First-principles data

Compound	Method	Remark	E_elec(products) − E_elec(reactants) [eV]	Free energy of reaction, ΔG_r, at 200 °C and a partial pressure of 1 bar for each gas [eV]	Free energy of reaction, ΔG_r, at 300 °C and a partial pressure of 1 bar for each gas [eV]	Free energy of reaction, ΔG_r, at 400 °C and a partial pressure of 1 bar for each gas [eV]
the reaction TiCpCl3(g) + 7 SiH2I2(g) → TiSi2(s) + CpH(g) + 7/2 SiI4(g) + 3/2 SiCl2(g) + 13/2 H2(g)	RPBE//rev-vdW-DF2	this method missed its lab check, putting depositions too far uphill	3.17	0.95	0.54	0.12